First-principles data

Q: What does DFT (r2SCAN) give for Mg2AlSi2 (space group P-1)?
A: The states at the Fermi level is 0.26 per eV per atom.

Task: estimate the r²SCAN+rVV10 result for BiCoLa₃ (space group I4/mcm).
Answer: states at the Fermi level 0.55 per eV per atom

Q: What does DFT (r2SCAN) give for Ca₃Cu₄Zn₂ (space group C2/m)?
A: The states at the Fermi level is 0.50 per eV per atom.

Q: What does DFT (r2SCAN) give for Pd₄Pu₃ (space group R3̄)?
A: The states at the Fermi level is 0.80 per eV per atom.

Q: What does DFT (r2SCAN) give for BaMg4Pd2 (space group P42/mnm)?
A: The states at the Fermi level is 0.40 per eV per atom.

Task: estimate the DFT (r2SCAN) result for Cu₃GeLa₂ (space group Fmmm).
Answer: states at the Fermi level 0.63 per eV per atom

Q: What does DFT (r2SCAN) give for InRu₂Sc₃ (space group P4/mmm)?
A: The states at the Fermi level is 0.48 per eV per atom.

Task: estimate the DFT (r2SCAN) result for In₄NiPd₂Sr (space group R3̄m).
Answer: states at the Fermi level 0.37 per eV per atom